First-principles data

trigonal Sr3ScTi2O9 in P-3m1, No. 164 by r²SCAN => unit cell dimension a 5.613 angstrom, length of lattice vector c 6.885 angstrom
monoclinic ordered Cd0.5Zn0.5S in Cm, No. 8, Hg substituting for Cd (HgCd) (site 1 of 2), 1 in 8 by r²SCAN => unit cell dimension a 13.17 angstrom, unit-cell parameter b 3.954 angstrom, length of lattice vector c 6.951 angstrom, average distance from the dopant site to its 4 nearest neighbors 2.556 angstrom, lattice volume change on a per-atom basis 0.138 %
LiLaGe2 in Pnma, Si substituting for Ge (4-fold site), 1 in 16 by r²SCAN => unit cell dimension a 7.888 angstrom, unit-cell parameter b 4.006 angstrom, length of lattice vector c 10.92 angstrom, average distance from the dopant site to its 4 nearest neighbors 2.570 angstrom, lattice volume change on a per-atom basis -0.270 %
KAuBr6 in P-1, Sr substituting for K, 1 in 4 by r²SCAN => unit cell dimension a 5.173 angstrom, unit-cell parameter b 7.308 angstrom, length of lattice vector c 7.679 angstrom, average distance from the dopant site to its 10 nearest neighbors 3.453 angstrom, lattice volume change on a per-atom basis -1.358 %
tetragonal MoFe2Pt3 in P4/mmm, No. 123 by r²SCAN => unit cell dimension a 2.730 angstrom, length of lattice vector c 11.55 angstrom, ρ 15.30 g/cm^3, average nearest-neighbor distance 2.702 angstrom, average distance between Mo and its 12 nearest neighbours 2.761 angstrom
tetragonal TiNb2Pt in P42/mmc, No. 131, Hf substituting for Ti (HfTi), 1 in 8 by r²SCAN => unit cell dimension a 5.141 angstrom, length of lattice vector c 5.139 angstrom, average distance from the dopant site to its 14 nearest neighbors 3.015 angstrom, lattice volume change on a per-atom basis 0.786 %
tetragonal NbRh in P4/mmm, No. 123, Mn substituting for Rh (MnRh), 1 in 16 by PBEsol => unit cell dimension a 2.827 angstrom, length of lattice vector c 3.832 angstrom, average distance from the dopant site to its 12 nearest neighbors 2.793 angstrom, lattice volume change on a per-atom basis -0.114 %
monoclinic ZnAs2, Co substituting for Zn (CoZn) (site 1 of 2), 1 in 8 by r²SCAN => unit cell dimension a 9.242 angstrom, unit-cell parameter b 7.679 angstrom, length of lattice vector c 7.987 angstrom, average distance from the dopant site to its 4 nearest neighbors 2.381 angstrom, lattice volume change on a per-atom basis -0.869 %
zinc-blende BeTe, Si substituting for Be (SiBe), 1 in 27 by r²SCAN => unit cell dimension a 5.693 angstrom, average distance from the dopant site to its 4 nearest neighbors 2.737 angstrom, lattice volume change on a per-atom basis 1.853 %
LaO2 in C2/m by HSE06 => unit cell dimension a 6.799 angstrom, unit-cell parameter b 4.102 angstrom, length of lattice vector c 6.690 angstrom
tetragonal W2RhCo in I4/mmm, No. 139, Cu substituting for Co (CuCo), 1 in 8 by r²SCAN => unit cell dimension a 3.790 angstrom, length of lattice vector c 7.707 angstrom, average distance from the dopant site to its 12 nearest neighbors 2.712 angstrom, lattice volume change on a per-atom basis 0.369 %
BaNiO3 in P63mc, Re substituting for Ni, 1 in 6 by PBEsol => unit cell dimension a 5.625 angstrom, length of lattice vector c 4.834 angstrom, average distance from the dopant site to its 6 nearest neighbors 1.906 angstrom, lattice volume change on a per-atom basis 2.266 %
macedonite (PbTiO3) by r²SCAN => unit cell dimension a 3.842 angstrom; vs measured: a = 3.903, c = 4.152 Å (tetragonal perovskite)
WMoRuNi in Pmmm by r²SCAN => unit cell dimension a 3.798 angstrom, unit-cell parameter b 3.805 angstrom, length of lattice vector c 3.820 angstrom
trigonal MgHgZnS3 in P3m1, No. 156, Bi substituting for Hg (BiHg) (site 2 of 2), 1 in 8 by r²SCAN => unit cell dimension a 3.990 angstrom, length of lattice vector c 20.05 angstrom, average distance from the dopant site to its 4 nearest neighbors 2.715 angstrom, lattice volume change on a per-atom basis 1.727 %
monoclinic In5AlAs6 in Pm, No. 6 by r²SCAN => unit cell dimension a 7.393 angstrom, unit-cell parameter b 4.266 angstrom, length of lattice vector c 10.45 angstrom